| Compound | Space group | System | Theory | Remark | Net moment [μB/atom] |
|---|---|---|---|---|---|
| HfRhCoGa | F-43m | (110) surface, 4.3 Å film | DFT-PBEsol | - | 0.00 |
| Zr3Fe | Cmcm | (100) surface, 8.1 Å film | HSEsol | doubtful: the run may have ended in a false, metastable or unconverged electronic or spin state | 0.30 |
| Pt3V2Se5Te5 | Cm, monoclinic | - | r²SCAN+rVV10 | - | 0.15 |
| (111) Cu3Au-type Ni3Pt surface | - | 8.3 Å film | hybrid DFT (HSE06) | doubtful | 0.90 |